{"formula": "zinc-blende AlAs", "sg": "F-43m", "case": "In on Al's site, neutral", "xc": "PBEsol (partly with r2SCAN force constants) + T-matrix", "remark": "not checked against measurements", "lowest resonant phonon-scattering frequency, sharp or broad, from the scattering phase shifts [THz]": 1.8}
{"formula": "wurtzite aluminum nitride", "sg": "#186", "case": "Pd_Al, neutral, 3 unpaired electrons", "xc": "HSE06 (partly with r2SCAN force constants) + T-matrix", "remark": "not checked against measurements; leaves out scattering by the defect's spin or reorientation", "lowest resonant phonon-scattering frequency, sharp or broad, from the scattering phase shifts [THz]": 3.4}
{"formula": "wurtzite beryllium oxide", "sg": "#186", "case": "Zn_Be, neutral", "xc": "r2SCAN + T-matrix", "remark": "not checked against measurements", "lowest resonant phonon-scattering frequency, sharp or broad, from the scattering phase shifts [THz]": 4.8}
{"formula": "diamond (carbon)", "case": "Br_C, charge +1", "xc": "PBEsol (partly with r2SCAN force constants) + T-matrix", "remark": "not checked against measurements; from a small supercell, whose images affect the defect strongly; the force constants are rough", "lowest resonant phonon-scattering frequency, sharp or broad, from the scattering phase shifts [THz]": 6.9}
{"formula": "MgO", "sg": "Fm-3m", "case": "Cd on Mg's site, neutral", "xc": "HSE06 (partly with r2SCAN force constants) + T-matrix", "remark": "not checked against measurements", "lowest resonant phonon-scattering frequency, sharp or broad, from the scattering phase shifts [THz]": 4.4}
{"formula": "4H-silicon carbide", "sg": "#186", "case": "Rh_C, 4H polytype, quasi-cubic (k) C site, charge +1", "xc": "HSE06 (partly with r2SCAN force constants) + T-matrix", "remark": "not checked against measurements; the defect's scattering is probably a little low; a charged defect's resonance can depend on the cell's size; from a small supercell, whose images affect the defect strongly", "lowest resonant phonon-scattering frequency, sharp or broad, from the scattering phase shifts [THz]": 3.1}
{"formula": "alpha-alumina", "sg": "#167", "case": "Hᵢ, charge -1", "xc": "HSE06 (partly with r2SCAN force constants) + T-matrix", "remark": "not checked against measurements; the defect's scattering is probably a little low; a charged defect's resonance can depend on the cell's size", "lowest resonant phonon-scattering frequency, sharp or broad, from the scattering phase shifts [THz]": 6.6}